Computed values

rhombohedral BaBiO3 / HSE / theoretical band gap: 0.98 eV
InAl5Sb6 (#6), +0.5% biaxial strain in the (001) plane / HSE06@PBE / theoretical band gap: 1.58 eV
SrSnZr2O6 (#146), at 4 GPa / LAK / theoretical band gap: 3.14 eV
ordered Mo0.5W0.5Co2Ni (#65), -1.2% biaxial strain in the (010) plane / r²SCAN / theoretical band gap: 0.00 eV
chloranil (C6Cl4O2), +4.5% biaxial strain in the (001) plane / SCAN0 / theoretical band gap: 3.51 eV
AgGa (#221) / DFT-LDA / theoretical band gap: 0.00 eV
Pb3Hg3S4Te2 (#156) / B3PW91 / theoretical band gap: 0.56 eV
In4Ga2Se5S (#156) / rev-vdW-DF2 / theoretical band gap: 0.22 eV
CsK2TlCl4 (#10), +0.5% biaxial strain in the (010) plane / HSE / theoretical band gap: 4.93 eV
CoPdNi4 (#12), +1.5% uniaxial strain along [100] / r²SCAN / theoretical band gap: 0.00 eV
ZnSnCl6 (#149) / r²SCAN / theoretical band gap: 1.81 eV
AgSn (#191) / r²SCAN / theoretical band gap: 0.00 eV
Co7Pt (Fm-3m), +1% biaxial strain in the (001) plane / PBEsol+DMFT / theoretical band gap: 0.00 eV
KAlSeTe (P21) / DSH / theoretical band gap: 3.88 eV
Y2Co4Si3P (P4mm) / HSE / theoretical band gap: 0.00 eV
CdAlCl5 (#71) / r²SCAN / theoretical band gap: 2.27 eV